* an As vacancy near the interface of Al2O3 on cation-terminated In0.5Ga0.5As(001), 4.9 Å into the In0.5Ga0.5As from interface 1, the upper cation-terminated (001) face of In0.5Ga0.5As against Al2O3: HISS (remark: one site in one model; a metastable level in HSE06; the same calculation in HSE06 missed its lab check) Fermi level position above the In$_{0.5}$Ga$_{0.5}$As VBM where the stable charge state changes between +3 and +2 0.20 eV